Calculated properties

GGA-PBEsol gives Lu2Mn2O7 in Fd-3m (remark: doubtful) a formation energy from the elements of -2.7 eV atom⁻¹.

GGA-PBEsol gives TlAlSb2 in P-4m2, tetragonal a formation energy from the elements of 0.0 eV atom⁻¹.

PW91 gives perovskite LaScO3 a formation energy from the elements of -3.8 eV atom⁻¹.

MACE-MPA-0 (machine-learned potential) gives Zr5Bi3P in P63/mcm, hexagonal a formation energy from the elements of -0.7 eV atom⁻¹.

GGA-PBEsol gives HfZrSnS6 in P3m1, trigonal (remark: doubtful: it includes the strain energy of another functional's geometry) a formation energy from the elements of -0.9 eV atom⁻¹.

PBE+U predicts that Li2ScFeF7 in Imma, orthorhombic has a formation energy from the elements of -3.3 eV atom⁻¹.

GGA-PBE predicts that CrSi2 in Fm-3m, cubic has a formation energy from the elements of 0.2 eV atom⁻¹. In the lab, CrSi2 (P6222) shows a formation enthalpy of -23.1 kcal/mol, or -0.334 eV/atom (298 K).

GGA-PBE gives Ga7P2As5 in R3m, rhombohedral a formation energy from the elements of -0.4 eV atom⁻¹.